ordered In0.2Al0.8Sb (I-4), carriers: holes / a thermal average over PBEsol's bands (fitted to HSE06's, with spin-orbit coupling) / hole conductivity effective mass (HSE06 bands): 0.385 m_0
Be3 Mg1 Se4 (P-4m2), carriers: holes / a thermal average over PBEsol's bands (fitted to HSE06's, with spin-orbit coupling) / hole conductivity effective mass (HSE06 bands): 0.947 m_0
Cs2 Na1 Pt3 Rh1 Te6 (R-3m), carriers: holes / a thermal average over PBEsol's bands (fitted to HSE06's, with spin-orbit coupling) / hole conductivity effective mass (HSE06 bands): 0.603 m_0
ordered Ge0.125Si0.875C (Pmm2), carriers: holes / a thermal average over PBEsol's bands (fitted to HSE06's, with spin-orbit coupling) (remark: not converged) / hole conductivity effective mass (HSE06 bands): 0.691 m_0
ordered Ge0.5Si0.5 (R-3m) / a thermal average over PBEsol's bands (fitted to HSE06's, with spin-orbit coupling) / hole conductivity effective mass (HSE06 bands): 0.342 m_0
thortveitite-type Sc2Si2O7, carriers: holes / a thermal average over PBEsol's bands (fitted to HSE06's) / hole conductivity effective mass (HSE06 bands): 3.703 m_0
chalcopyrite CuBSe2, carriers: holes / a thermal average over PBEsol's bands (fitted to HSE06's, with spin-orbit coupling) / hole conductivity effective mass (HSE06 bands): 0.484 m_0
ordered GaTe0.25Se0.75 (P3m1), carriers: holes / a thermal average over PBEsol's bands (fitted to HSE06's, with spin-orbit coupling) / hole conductivity effective mass (HSE06 bands): 0.307 m_0
S2 Zr1 (P-3m1) / a thermal average over PBEsol's bands (fitted to HSE06's, with spin-orbit coupling) / hole conductivity effective mass (HSE06 bands): 0.687 m_0
Pt1 S1 Si1 (P2_13), carriers: both / a thermal average over PBEsol's bands (fitted to HSE06's, with spin-orbit coupling) / hole conductivity effective mass (HSE06 bands): 0.369 m_0
Al2 In1 Sb3 (Cc) / a thermal average over PBEsol's bands (fitted to HSE06's, with spin-orbit coupling) / hole conductivity effective mass (HSE06 bands): 0.375 m_0
Be3 Se4 Zn1 (P-43m), carriers: holes / a thermal average over PBEsol's bands (fitted to HSE06's, with spin-orbit coupling) / hole conductivity effective mass (HSE06 bands): 0.671 m_0
Br2 Hf1 (P6_3/mmc), carriers: holes / a thermal average over PBEsol's bands (fitted to HSE06's, with spin-orbit coupling) / hole conductivity effective mass (HSE06 bands): 0.514 m_0
ordered Mg0.5Cd0.5SiAsP (P1), carriers: holes / a thermal average over PBEsol's bands (fitted to HSE06's, with spin-orbit coupling) / hole conductivity effective mass (HSE06 bands): 0.463 m_0
ZnBeS2 (I-42d), carriers: both / a thermal average over PBEsol's bands (fitted to HSE06's, with spin-orbit coupling) / hole conductivity effective mass (HSE06 bands): 0.885 m_0
CdBeSe2 (I-42d), carriers: holes / a thermal average over PBEsol's bands (fitted to HSE06's, with spin-orbit coupling) / hole conductivity effective mass (HSE06 bands): 0.726 m_0